{"formula": "rhombohedral CaHfSb2", "sg": "R-3m", "xc": "PBEsol", "density of states within about 0.4 eV of the Fermi level [states/eV per atom]": 0.257}
{"formula": "cubic LaYAg2 (110) surface", "sg": "Fm-3m", "case": "d_slab = 13.0 Å", "xc": "r2SCAN", "density of states within about 0.2 eV of the Fermi level [states/eV per atom]": 0.886}
{"formula": "tetragonal ZrTiCu (100) surface", "sg": "P4/nmm", "case": "d_slab = 7.6 Å", "xc": "HSE06", "work function [eV]": 3.4}
{"formula": "monoclinic InGaSe3", "sg": "Cc", "xc": "HSE06", "computed band gap [eV]": 1.8}
{"formula": "tetragonal Sr2MnRh4Sb3", "sg": "P-4m2", "case": "bismuth incorporated on the antimony sublattice (4-fold site), 16.7% Bi doping", "xc": "r2SCAN", "remark": "not the ground state", "lattice constant a [Å]": 4.407, "lattice constant c [Å]": 11.07, "mean distance from the doped site to its 4 nearest neighbours [Å]": 2.707, "change in volume per atom [%]": 1.139}
{"formula": "orthorhombic Ag2O3 (silver sesquioxide)", "sg": "Fdd2", "case": "(110) surface plane, d_slab = 16.2 Å", "xc": "PBEsol", "surface energy [J/m2]": 1.5}
{"formula": "rhombohedral Ti7TaC4", "sg": "R3m", "case": "neutral carbon monovacancy (next to 6 Ti), 24 atoms/cell", "xc": "r2SCAN", "density of states within about 0.4 eV of the Fermi level [states/eV per atom]": 0.684}
{"formula": "tetragonal Co5NiSe8", "sg": "I-4m2", "case": "neutral nickel-on-selenium antisite (next to 4 Co), 28 atoms/cell", "xc": "PBEsol", "density of states within about 0.4 eV of the Fermi level [states/eV per atom]": 0.746, "spin polarisation near the Fermi level [%]": -10.71, "net spin moment of the cell [μB]": 2.246, "largest spin moment on one atom [μB]": 1.268}
{"formula": "tetragonal BaMgAsH (101) surface", "sg": "P4/nmm", "case": "d_slab = 11.9 Å", "xc": "HSE06", "electron affinity [eV]": 2.9}
{"formula": "trigonal TaW2SnS8", "sg": "P3m1", "case": "neutral tungsten monovacancy (site 1 of 2), 36-atom cell, μ_i = μ_i(pure element)", "xc": "SevenNet-0 (machine-learned potential)", "remark": "doubtful: it includes the strain energy of another functional's geometry", "defect formation energy [eV]": 4.6}
{"formula": "tetragonal Ga3As2Sb", "sg": "P-4m2", "case": "neutral antimony monovacancy, 24-atom cell, μ_i = μ_i(pure element)", "xc": "HSE06", "remark": "doubtful: it includes the strain energy of another functional's geometry", "defect formation energy [eV]": 3.0}
{"formula": "monoclinic ZnCd3Ta2N6", "sg": "C2/m", "xc": "vdW-DF-C09", "hole mass (harmonic mean over directions) [m_e]": 0.542}
{"formula": "Cd3Hg2SeTe4", "sg": "R3m", "case": "As substituting for Te (next to 1 Cd and 3 Hg), 1 in 16", "xc": "r2SCAN", "remark": "doubtful: the moment doesn't fit the electron count, so bands are partly filled on this k-mesh", "computed gap between filled and empty levels [eV]": 0.000}
{"formula": "tetragonal Ba2AgO4", "sg": "I4/mmm", "xc": "PBEsol", "remark": "without LO-TO splitting", "top optical phonon [cm-1]": 552}
{"formula": "Mg6PtGa2", "sg": "P31m", "case": "Pb substituting for Mg (13-fold site), 1 in 36", "xc": "PET-OMat-S (machine-learned potential)", "substitution energy [eV]": 0.6}
{"formula": "tetragonal YCuBC", "sg": "P4/nmm", "case": "nickel incorporated on the copper sublattice, 1 out of 8", "xc": "optB88-vdW", "remark": "doubtful: it includes the strain energy of another functional's geometry", "substitution energy [eV]": -0.6}
{"formula": "NbVO5", "sg": "Pnma", "case": "Ga substituting for V, 1 in 4", "xc": "r2SCAN", "lattice constant a [Å]": 12.01, "lattice constant b [Å]": 5.586, "lattice constant c [Å]": 7.003, "mean distance from the doped site to its 4 nearest neighbours [Å]": 1.810, "change in volume per atom [%]": 1.748}
{"formula": "tetragonal LuAg2O4", "sg": "I41/a", "xc": "optB88-vdW", "remark": "doubtful: it includes the strain energy of another functional's geometry", "energy of formation [eV/atom]": -1.6}
{"formula": "triclinic RbSb2Se4 (110) surface", "sg": "P-1", "case": "d_slab = 10.6 Å", "xc": "PBEsol", "electron affinity [eV]": 3.3}
{"formula": "monoclinic Mg2NiBr6", "sg": "C2/m", "xc": "HSE06", "remark": "doubtful", "computed widest gap near the Fermi level [eV]": 3.544}
{"formula": "hexagonal MoSi2C3", "sg": "P63mc", "case": "neutral silicon-on-molybdenum antisite, 48 atoms/cell", "xc": "PBEsol", "density of states within about 0.4 eV of the Fermi level [states/eV per atom]": 0.314}
{"formula": "monoclinic Au7Ag5", "sg": "C2/m", "xc": "r2SCAN", "remark": "doubtful", "density of states within about 0.4 eV of the Fermi level [states/eV per atom]": 0.237}
{"formula": "Ga8TeSe5S2", "sg": "P3m1", "case": "neutral Se vacancy (site 1 of 5), 48-atom cell", "xc": "HSE06+D3(BJ)", "computed widest gap near the Fermi level [eV]": 0.676, "computed gap between filled and empty levels [eV]": 0.676}
{"formula": "rhombohedral Mg3Zn4Se7", "sg": "R3m", "case": "arsenic incorporated on the selenium sublattice (site 7 of 7), 1 out of 21", "xc": "PBEsol", "net spin moment of the cell [μB]": 1, "largest spin moment on one atom [μB]": 0.365}
{"formula": "triclinic Cs4In2S5", "sg": "P-1", "case": "rubidium incorporated on the cesium sublattice (3-fold site), 1 out of 16", "xc": "RS-DDH", "computed widest gap near the Fermi level [eV]": 4.152, "computed gap between filled and empty levels [eV]": 4.152}
{"formula": "monoclinic ZrSn2S2Se4", "sg": "C2/m", "case": "nanosheet, 2-layer-thick film", "xc": "HSE06+D3", "electron affinity [eV]": 5.4}
{"formula": "ZrSe2Cl2", "sg": "C2/m", "case": "sheet, 2 layers", "xc": "PET-OMAD-S+D3(BJ) (machine-learned potential)", "cleavage energy [J/m2]": 0.5}
{"formula": "Ta2Ti4SnPb", "sg": "C2", "xc": "SevenNet-0 (machine-learned potential)", "bulk modulus [GPa]": 124}
{"formula": "Cr2AlB2 MAB phase (100) surface", "case": "d_slab = 7.3 Å", "xc": "MACE-MPA-0 (machine-learned potential)", "surface energy [J/m2]": 3.0}
{"formula": "tetragonal In4AlP3Sb2", "sg": "I-4m2", "case": "gallium incorporated on the indium sublattice (next to 4 P), 1 out of 12", "xc": "r2SCAN", "substitution energy [eV]": 0.0}
{"formula": "SnCoGe", "sg": "F-43m", "case": "(110) surface, 18.7 Å film", "xc": "rMS-RPBEl", "work function [eV]": 4.4}
{"formula": "monoclinic Mg2Hg2TeSe3", "sg": "Pm", "xc": "r2SCAN", "elastic Debye temperature [K]": 174.6}